DFT results

chalcocyanite (copper sulfate) was studied in a study of an altermagnet's splitting in HSE06 (with r2SCAN's k-mesh correction) (remark: from a coarse k-mesh), where its HSE06 mean altermagnetic band splitting equals 0.021 eV.